DFT results

When Cd1 Mg2 O4 Zn1 [P-4m2, tetragonal] (under uniaxial strain of +1% in the [110] direction) is calculated with PET-OMat-S (machine-learned potential), the energy relative to the unstrained cell is 0.279 meV/atom and the uniaxial stress, positive in tension is 0.643 GPa.
When wurtzite HgTe [P63mc] (+2.4% biaxial strain in the (11-20) plane) is calculated with Stillinger-Weber (force field), the lowest optical phonon at the zone centre (negative if imaginary) is 37.38 cm⁻¹.
When Al3 Ga5 N8 [Cm, monoclinic] (under uniaxial strain of -2% in the [001] direction) is calculated with PET-OMat-S (machine-learned potential), the energy relative to the unstrained cell is 3.646 meV/atom and the uniaxial stress, positive in tension is -5.110 GPa.
We ran DFT-PBEsol on Bi3 In4 Sb1 [Amm2, orthorhombic] (under uniaxial strain of +0.8% in the [010] direction) and found that its lattice constant a is 4.814 Å, its lattice constant b is 9.898 Å, its lattice constant c is 9.701 Å, its density is 8.680 g/cm³, its mean distance to the nearest neighbour is 3.071 Å and its shortest distance from Sb to its first shell of neighbours is 3.014 Å.
When Al1 In1 Sb2 [Pmc2$_1$, orthorhombic] is calculated with DFT-PBEsol, the volume is 31.6 Å³/atom.
When C2 Hf1 Si1 [P6$_3$mc, hexagonal] ((0001) in-plane biaxial strain of +0.5%) is calculated with DFT-PBE (remark: doubtful), the static dielectric constant is 16.2.
When Cs1 F6 Na2 Sc1 [I4/m, tetragonal] is calculated with PBE0, the calculated smallest direct gap is 7.897 eV.
When Ge1 Sb2 Se2 Te2 [R3m, rhombohedral] ((0001) in-plane biaxial strain of +0.8%) is calculated with rev-vdW-DF2, the energy relative to the unstrained cell is 0.848 meV/atom and the mean in-plane stress, positive in tension is 0.599 GPa.